- AlB2-type B<sub>2</sub>Y: WC DOS within ~0.2 eV of E<sub>F</sub> 0.330 states/eV per atom, mean magnitude of the group velocity on the Fermi surface 6.007 10⁵ m/s